First-principles data

Calculations on In2CS [P3m1] (+1% biaxial strain in the (0001) plane) with PBE+D3(BJ) yield a theoretical E_gap of 0.00 eV. With HSE06@PBE, we obtain for a sheet of Sb2S3 (-1.6% uniaxial strain along a shortest lattice vector) a theoretical E_gap of 1.22 eV.